Simulation summary

With r2SCAN+SOC, we obtain for AgHg2InSe4 (#121) a volume of 28.6 Å³/atom.
Calculations on ScNbGe (#129) with HISS+SOC yield a theoretical band gap of 0.00 eV.
With PBEsol, we obtain for MnInNO (#26) (in the MgInNO lattice) a net moment of 1.21 μB/atom.
With r2SCAN, we obtain for Mg2CdZnSe3S (#8) a mean electronic relative permittivity of 5.027 and a long-wavelength refractive index (mean over directions) of 2.242.